| compound | case | functional | remark | mean initial-state chemical shift in O 1s binding energy with respect to the same sites in the defect-free host [eV] |
|---|---|---|---|---|
| amorphous InGaZnO4 | 14 O atoms (those within 4 Å of the defect) at interstitial H (charge -1; as H on metal; nearest metals Zn at 1.6 Å, In at 2.1 Å, Zn at 2.8 Å, In at 3.0 Å and Ga at 3.3 Å) | r2SCAN | not checked against measurements; a learned potential made the glass; usually not the lowest form at this charge; without the cell's charged background, about 0.2 eV higher per unit of positive charge | 0.07 |